Calculations on 21R-SiC (R3m) (-0.8% biaxial strain in the (10-10) plane) with PBEsol yield a mean electron mass of 0.44 m_e. When unstrained SiC (alpha, wurtzite, P63mc) is measured, the electron mass is 0.6 m_e (300 K). Calculations on SrMg2P2 (P-3m1) (on the lattice of SrMg2As2) with PBE yield a mean electron mass of 0.40 m_e. Calculations on tetragonal Sr₂LaNbO₆ (I4/m) with AM05 yield a mean electron mass of 0.86 m_e. Calculations on monoclinic AsPN₂Br₄ (Cm) with PBE+D3(BJ) yield a mean electron mass of 2.95 m_e. With PBE+D3(BJ), we obtain for trigonal ordered In₀.₂₅Ga₀.₇₅Te (P3m1) (biaxial ε_∥ = -1.6%, (0001) plane) (remark: doubtful: the k-points may have missed a band edge, or a crossing of bands) a mean electron mass of 0.33 m_e. Calculations on high quartz (silicon dioxide) (biaxial ε_∥ = -0.75%, (101̄0) plane) with PBE+D3(BJ) yield a mean electron mass of 0.52 m_e. In the lab, SiO2 (amorphous) shows an electron mass of 0.5 m_e (film, tunnelling effective mass, thermally grown thin oxide, Fowler-Nordheim tunnelling). Calculations on GaAl6PAs6 (Imm2) with PBE+D3 (remark: doubtful) yield a mean electron mass of 0.35 m_e. With r2SCAN, we obtain for rhombohedral Sc₃GaO₆ (R3) (biaxial ε_∥ = -1.5%, (112̄0) plane) (remark: doubtful) a mean electron mass of 1.91 m_e. Calculations on Sr2ZrTiO6 (P4mm) with PW91+U yield a mean electron mass of 0.67 m_e. Calculations on orthorhombic Zn₅S₃SeTe (Imm2) (biaxial ε_∥ = -1%, (001) plane) with PBEsol yield a mean electron mass of 0.13 m_e. With PBEsol, we obtain for InGa3O6 (Cm) (at 12 GPa) a mean electron mass of 0.22 m_e. With mBJ, we obtain for columbite titania (remark: doubtful) a mean electron mass of 1.79 m_e. Experiment gives TiO2 (anatase, I41/amd) an electron mass of 1 m_e (single crystal). With LDA, we obtain for CaLa2TiO6 (P21/c) (+0.75% uniaxial strain along [010]) a mean electron mass of 1.51 m_e. Calculations on cubic KBaZrNbO₆ (F4̄3m) (lattice parameters set to KBaTiNbO₆ values) with PBEsol yield a mean electron mass of 0.45 m_e. Calculations on TaNbO5 (P2/m) (+0.5% biaxial strain in the (100) plane) with PBEsol (remark: doubtful) yield a mean electron mass of 0.64 m_e. Calculations on trigonal InGa₃Se₂S₂ (P3m1) with PBE+D3(BJ) yield a mean electron mass of 0.14 m_e. With LDA, we obtain for rhombohedral PbHgS₂ (R3m) a mean electron mass of 0.19 m_e. With PBE, we obtain for cubic SrZrO3 (Pm-3m) (at 5 GPa) a mean electron mass of 0.50 m_e. With PBE+D3(BJ), we obtain for trigonal SnPtS₄ (P3m1) a mean electron mass of 0.55 m_e. With PBEsol, we obtain for monoclinic ordered Sn₀.₅Si₀.₅O₂ (P2₁) (+3% (001) biaxial strain, out-of-plane dimension fixed) a mean electron mass of 0.61 m_e. Calculations on rock-salt rubidium hydride (Fm3̄m) (-3% (001) biaxial strain, out-of-plane dimension fixed) with LDA yield a mean electron mass of 0.43 m_e. Calculations on tetragonal Sc₃Ge₂N₃O₄ (I4̄m2) with PBEsol yield a mean electron mass of 0.93 m_e. Calculations on rhombohedral ScAl₂B₂N₅ (R3m) with PBEsol yield a mean electron mass of 2.05 m_e. Calculations on trigonal GeZn₃O₄ (P3m1) with PBE yield a mean electron mass of 0.24 m_e.